Simulation summary

crystal & space group & case & theory & remark & ¹⁷O Fermi contact term [MHz] & anisotropic part b of the ¹⁷O hyperfine interaction (A∥ = a$_{iso}$ + 2b) [MHz] & ¹⁷O nuclear quadrupole coupling e²Qq/h [MHz] & local spin population from Voronoi analysis [electrons] \\
\hline
alpha-quartz silicon(IV) oxide & P3$_2$21 & pair made of a B-on-Si substitution and an Al-on-Si substitution, charge -1, spin 1/2, about C1 symmetry, nucleus: O with 1 B at 1.53 Å and 1 Al at 1.84 Å, with the most spin & DD-PBE0 on HSE06 geometries & HSE06, which gave the structure, may spread the hole too far & -67.4 & -136 & -14.9 & 0.912 \\